Calculated properties

Task: estimate the r2SCAN+rVV10 on rescaled rev-vdW-DF2 geometries result for C at a subsurface interstitial site of Ir(100) (areal carbon concentration 1.7 nm⁻², lowest-energy configuration with the atom in the first 2.15 Å below the surface) (remark: the same calculation in rev-vdW-DF2 missed its lab check on pure metals; the real surface reconstructs, unlike this one).
Answer: E<sub>abs</sub>(C) relative to gas-phase CH<sub>4</sub> minus 2 H<sub>2</sub> (negative = energetically favorable) 3.67 eV and energy with respect to surface-adsorbed C 2.72 eV

Q: What does detailed balance with unit sticking on r2SCAN+rVV10//rev-vdW-DF2 give for ZnF<sub>2</sub>* on Ru(0001) (remark: the same calculation in rev-vdW-DF2 missed its lab check on binding energies)?
A: The desorption rate constant at 200 °C, log10(k/s⁻¹) is -8.3, the desorption rate constant at 300 °C, log10(k/s⁻¹) is -4.1 and the desorption rate constant at 400 °C, log10(k/s⁻¹) is -1.3.

Q: What does HISS give for arsenic in an interstitial position (As<sub>i</sub>) in silicon (net magnetization 0 μB (q = +3), 1 μB (q = +2)) (remark: the same atoms are lower as another defect; it has rearranged away from the named sites; one charge is never the lowest (negative U))?
A: The generalised configuration coordinate offset ΔQ between the +3 and +2 charge states is 6.64 amu^½ Å and the maximum ionic displacement between the +3 and +2 charge states is 0.79 Å.

Q: What does hybrid DFT (HSE06) give for W_Se in freestanding 1L WSe<sub>2</sub> (2H phase, biaxial strain ε = +4%) (remark: such sites, shapes and spins missed their lab check)?
A: The M<sub>tot</sub> (spin only, q = +2) is 0.0 Bohr magnetons, the M<sub>tot</sub> (spin only, q = +1) is 1 Bohr magnetons, the M<sub>tot</sub> (spin only, q = 0) is 0.0 Bohr magnetons and the M<sub>tot</sub> (spin only, q = -1) is 1 Bohr magnetons.

Q: What does HSE06 ΔSCF on r2SCAN geometries give for the nearest metal to an H on metal at an O vacancy holding one H (charge +1) in low-density amorphous InGaZnO<sub>4</sub> (4.75 g/cm³) (remark: not checked against measurements; a learned potential made the glass; some sites include a lasting rearrangement of the glass)?
A: The 1-sigma scatter of the Ga 2p core-electron binding energy shift (ΔCEBE) across 12 sites where the atom concerned is gallium is 0.31 eV and the 1-sigma scatter of the In 3d core-electron binding energy shift (ΔCEBE) across 7 sites where the atom concerned is indium is 0.22 eV.

Task: estimate the scalar-relativistic PBE0 result for the isolated neutral B–Sr diatomic system (lowest-lying state found, central collision (b = 0), energy in the centre-of-mass frame) (remark: not checked against measurements).
Answer: internuclear separation at closest approach for E = 1 eV 1.867 Å, internuclear separation at closest approach for E = 3 eV 1.674 Å, internuclear separation at closest approach for E = 10 eV 1.353 Å, internuclear separation at closest approach for E = 30 eV 1.083 Å, internuclear separation at closest approach for E = 100 eV 0.815 Å and internuclear separation at closest approach for E = 300 eV 0.575 Å

Q: What does r2SCAN+rVV10 give for the etch step (*O)3Si(OH) + HF(g) → (*O)3SiF + H2O(g) (HF replacing OH, with a neighbouring group of the surface as the proton's relay) on α-quartz SiO2(10-10) with 7.6 vicinal silanols per nm² (lateral cell size: 1.31 nm²)?
A: The post-reaction outward dipole of the simulation cell minus that of the pre-reaction surface (any gas-phase product excluded) is 0.06 e Å.

Q: What does rev-vdW-DF2 give for Br substituting for one Si atom at a depth of 5.4 Å in Sc-terminated ScSi(010) (axes c < a < b) (remark: this method missed its lab check on pure metals)?
A: The energy to replace one silicon atom with bromine, referred to gaseous HBr less half a molecule of H<sub>2</sub> and to solid silicon is 1.29 eV.

Task: estimate the ωB97M-V//r2SCAN+rVV10 result for ZrCl<sub>4</sub> on beta-Si<sub>3</sub>N<sub>4</sub> (0001) having 6.0 OH/nm² plus 6.0 NH/nm² (undissociated, 0.67 molecules/nm²) (remark: not checked against measurements; the surface is metastable, as it has a lower form; a bond of the surface opens).
Answer: adsorption energy E<sub>ads</sub> (negative = exothermic) -1.55 eV

Task: estimate the optB88-vdW//rev-vdW-DF2 result for dissociation of H from adsorbed SiH<sub>3</sub>OC(CH<sub>3</sub>)(CHC(CH<sub>3</sub>)(O)), leaving SiH<sub>2</sub>OC(CH<sub>3</sub>)(CHC(CH<sub>3</sub>)(O))* with H* also adsorbed, at Mo(110) (remark: the same calculation in rev-vdW-DF2 missed its lab check; it probably has a faster way to split).
Answer: E<sub>TS</sub> relative to the gas-phase reactant -4.16 eV

Q: What does HSE06 ΔSCF on r2SCAN geometries give for silver in an interstitial position (Ag<sub>i</sub>) in m-hafnium oxide (charge +1, atom: O with 3 Hf at 2.12 to 2.19 Å and 1 Ag at 2.13 Å, 2.1 Å from the defect) (remark: such values missed their lab check)?
A: The O 1s binding energy shift with respect to the corresponding site in the pristine bulk is 0.38 eV and the O 1s BE shift referenced to the mean over O sites in the pristine host is 0.12 eV.

Task: estimate the r2SCAN+rVV10 result for yttrium-doped GaN, hexagonal BN-like polymorph with planarity enforced, 16.7% cation-site doping (in-plane lattice fixed to that of wurtzite (0001) at -1% biaxial strain, one Ga<sub>40</sub>Y<sub>8</sub>N<sub>48</sub> special quasirandom structure) (remark: not checked against measurements).
Answer: a 3.252 Å and c-axis lattice parameter 5.303 Å

Task: estimate the binary-encounter-Bethe (BEB) theory on Hartree-Fock orbitals with an ωB97M-V threshold result for gaseous GaCl3(OH2) (name: aquatrichlorogallium) (remark: not checked against measurements).
Answer: Maxwell-averaged electron ionisation rate coefficient ⟨σv⟩ at T<sub>e</sub> = 2 eV 2e-16 m³/s, Maxwell-averaged electron ionisation rate coefficient ⟨σv⟩ at T<sub>e</sub> = 3 eV 2.1e-15 m³/s, Maxwell-averaged electron ionisation rate coefficient ⟨σv⟩ at T<sub>e</sub> = 5 eV 1.6e-14 m³/s and Maxwell-averaged electron ionisation rate coefficient ⟨σv⟩ at T<sub>e</sub> = 10 eV 9e-14 m³/s

Q: What does r2SCAN+rVV10 give for one Cs atom on free-standing monolayer h-BN with a six-atom hole (one ring) whose 6 rim atoms each carry one H (remark: this method missed its lab check)?
A: The maximum binding energy over all sites, relative to the free atom (positive = bound) is 0.28 eV, the transition-state energy relative to the isolated atom, for passage through the sheet is 2.34 eV, the E<sub>f</sub> at the lowest-energy site (μ_Cs = bulk Cs) is 0.49 eV, the energy of the penetration transition state referenced to bulk Cs is 3.12 eV, the energy of the lowest-energy site referenced to the adatom on the pristine sheet is 0.00 eV and the energy of the penetration transition state referenced to the adatom on the pristine sheet is 2.62 eV.

Q: What does r2SCAN with semicore states give for an In atom (bonded to 5 O at 2.04 to 2.45 Å) in non-crystalline In–Ga–Zn oxide with [In]:[Ga]:[Zn] = 3:1:2 (non-defective cell, melt-quench realization 6) (remark: such values missed their lab check, which had only other elements; a learned potential made the glass)?
A: The indium-115 quadrupolar coupling C_Q is -300 MHz.

Q: What does scalar-relativistic MP2 give for the isolated neutral In–Tl diatomic system (lowest-energy electronic solution found, vs. two non-interacting atoms) (remark: not checked against measurements; lacks spin-orbit coupling, which matters here)?
A: The interatomic potential at 2 Å is 3.630 eV, the interatomic potential at 2.2 Å is 0.737 eV, the interatomic potential at 2.4 Å is -0.541 eV and the interatomic potential at 2.6 Å is -1.013 eV.

Q: What does rev-vdW-DF2 give for Al(CH3CH(CH2)CH3)(CH2CHCH2) adsorbed on Al/Co-terminated CoAl(110)?
A: The shortest Al–Co bond length between adsorbate and surface is 2.27 Å, the shortest bond between an Al atom of the adsorbate and an Al atom of the surface is 2.80 Å, the shortest C–Co bond length between adsorbate and surface is 2.05 Å, the longest Al-C bond length in the adsorbate is 2.40 Å and the r<sub>max</sub>(C–C), adsorbate-internal bonds is 1.54 Å.

Task: estimate the optB88-vdW//rev-vdW-DF2 result for Ni(iPr-amd)2 adsorbed on Al/Ni-terminated NiAl(110) precovered with 2.4 CH3 per nm² (1.64 nm² cell, iPr-amd: N,N'-diisopropylacetamidinate) (remark: the same calculation in rev-vdW-DF2 missed its lab check on clean surfaces; it binds differently on the clean surface).
Answer: adsorption energy relative to that on the clean surface (positive = destabilized) 0.48 eV

Task: estimate the r2SCAN+rVV10 result for one Al atom on free-standing pristine monolayer GaS (remark: this method missed its lab check).
Answer: maximum binding energy over all sites, relative to the free atom (positive = bound) 0.80 eV, transition-state energy relative to the isolated atom, for passage through the sheet 0.42 eV, E<sub>f</sub> at the lowest-energy site (μ_Al = bulk Al) 2.93 eV and energy of the penetration transition state referenced to bulk Al 4.15 eV

Task: estimate the BEEF-vdW on rescaled rev-vdW-DF2 geometries result for Ag in place of one Rh atom 1.8 Å below the Rh(100) surface (remark: the same calculation in rev-vdW-DF2 missed its lab check on pure metals).
Answer: energy to replace one rhodium atom with silver using the elemental solids as reservoirs 1.17 eV and solute segregation energy (zero at the corresponding site 3.7 Å deep, negative where this site is more stable) 0.09 eV

Q: What does HSE06 on r2SCAN geometries give for an In atom (bonded to 6 O; 3.98 Å from the defect) at interstitial H (charge -1; as a hydroxyl; nearest metals In at 2.6 Å, In at 2.6 Å, In at 2.8 Å, In at 2.9 Å and In at 3.0 Å) in non-crystalline In–Ga–Zn oxide with [In]:[Ga]:[Zn] = 10:1:1 (remark: such values missed their lab check, which had only other elements; a learned potential made the glass; it may ionize in a larger cell; metals trap two of the electrons, and in HSE06 such forms are almost never as stable as charge +1; includes a lasting rearrangement of the glass)?
A: The indium-115 quadrupolar coupling C_Q is -119 MHz.

Q: What does HSE06 ΔSCF give for an O atom (bonded to 2 Ge at 1.74 to 1.79 Å with an angle of 132°; 0.1 Å into the amorphous GeO2 from the interface) in a stack of GeO<sub>2</sub>-on-germanium system with (110) substrate orientation (remark: atoms' shifts narrowly missed their lab check; one small model of the interface)?
A: The O 1s chemical shift from the average binding energy in the bulk-like region of the amorphous GeO<sub>2</sub> is -0.79 eV.

Task: estimate the HSE06 on r2SCAN+rVV10 geometries result for a freestanding (110)-oriented film of rocksalt AlN (Fm-3m, 10 cation layers thick) (unpassivated) (remark: not checked against measurements).
Answer: surface energy per unit area (mean of both faces) 3.5 J m⁻², E − E<sub>bulk</sub>(wurtzite, P63mc) 817.9 meV per cation, energy of the crystal that it was cut from relative to the bulk wurtzite (P63mc) phase 313.3 meV per cation and absolute value of the vacuum-level discontinuity across the film 0.01 eV

Q: What does rev-vdW-DF2//r2SCAN+rVV10 give for acetylacetone (enol) adsorbed on Ge(100)-(2×1), with one H on each dimer atom (undissociated, 0.78 molecules/nm²) (remark: not checked against measurements)?
A: The adsorption energy E<sub>ads</sub> (negative = exothermic) is -0.38 eV.

Q: What does scalar-relativistic ωB97M-V give for the isolated neutral Zr–Pt diatomic system (lowest-lying state found, central collision (b = 0), energy in the centre-of-mass frame) (remark: not checked against measurements; lacks spin-orbit coupling, which matters here)?
A: The internuclear separation at closest approach for E = 1 eV is 1.763 Å, the internuclear separation at closest approach for E = 3 eV is 1.708 Å, the internuclear separation at closest approach for E = 10 eV is 1.586 Å, the internuclear separation at closest approach for E = 30 eV is 1.411 Å and the internuclear separation at closest approach for E = 100 eV is 1.176 Å.

Task: estimate the r2SCAN ΔSCF on r2SCAN+rVV10 geometries result for a surface Mg atom (bonded to 5 O; level with the surface's top heavy atom; one of 16 alike) of clean MgO(100).
Answer: Mg 2p3/2 core-level shift with respect to the substrate line 0.73 eV, Mg 2p3/2 BE shift from the substrate line (initial-state part only) 0.47 eV and Mg 2p3/2 core-level shift from the substrate line (final-state part only) 0.26 eV

Q: What does optB88-vdW//rev-vdW-DF2 give for the reaction Al(CH<sub>3</sub>)I* → AlI* + CH<sub>3</sub>* on Al-terminated γ-TiAl(110) (remark: the same calculation in rev-vdW-DF2 missed its lab check)?
A: The E<sub>a</sub> from the adsorbed reactant is 0.40 eV.

Q: What does optB88-vdW//r2SCAN+rVV10 give for the reaction MoCl5 → MoCl4* + Cl* at a full inhibitor layer of butanal (bound by butanal → C4H7O* + ½ H2; 5.6 per nm²) on clean TiN(100) (1.78 nm² periodic slab model) (remark: not checked against measurements; other bonds change too; the inhibitors move aside, over an unknown barrier)?
A: The ΔE<sub>r</sub> for forming the adsorbed products from the non-interacting reactants is -0.92 eV.

Task: estimate the ωB97M-V//ωB97X-D3(BJ) result for the gas-phase dissociation SnH3(OMe)⁺ → SnH3⁺ + OCH3 (remark: not checked against measurements).
Answer: dissociation energy at 0 K 1.64 eV

Q: What does HSE06 (partly with r2SCAN force constants) + T-matrix and Boltzmann transport give for substitutional fluorine (F<sub>C</sub>) in diamond (carbon) (charge-neutral paramagnetic centers with 1 unpaired electron, N<sub>def</sub> = 1×10^20 cm^-3) (remark: the same calculation in r2SCAN missed its lab check; leaves out scattering by the defect's spin or reorientation; from a small supercell, whose images affect the defect strongly)?
A: The κ<sub>L</sub> at 200 K is 1440 W/(m·K), the κ<sub>L</sub> at 400 K is 564 W/(m·K) and the κ<sub>L</sub> at 600 K is 464 W/(m·K).

Q: What does DFT (r2SCAN) give for cadmium at the zirconium position (Cd<sub>Zr</sub>) in monoclinic zirconia [P2<sub>1</sub>/c] (global-minimum configuration found for each charge state) (remark: not checked against measurements)?
A: The P<sub>min</sub> (q = 0), lowest principal value of the elastic dipole tensor P<sub>ij</sub> (P > 0 for expansion) is 2.9 eV, the P<sub>2</sub> (q = 0), elastic dipole tensor eigenvalue with P<sub>1</sub> ≤ P<sub>2</sub> ≤ P<sub>3</sub> (positive for expansion) is 10.5 eV and the largest principal value of the elastic dipole tensor in charge state 0 (positive for lattice expansion) is 13.4 eV.

Q: What does PBE0-D4//rev-vdW-DF2 give for the sublimation 1/2 Zn2(C6H19N4Si)2(Et)2(s) → ZnC8H24N4Si(g) (C6H19N4Si has SMILES CN(C)[Si]([NH-])(N(C)C)N(C)C) (molecular crystal, space group P21/c, 2 formula units per primitive cell) (remark: the same calculation in rev-vdW-DF2 missed its lab check on differences between like compounds)?
A: The static energy of sublimation ΔE<sub>sub</sub>, phonons and molecular vibrations excluded is 138.7 kJ mol⁻¹ and the approximate solid-to-gas enthalpy change at 298 K (static energy change − 2RT) is 133.7 kJ mol⁻¹.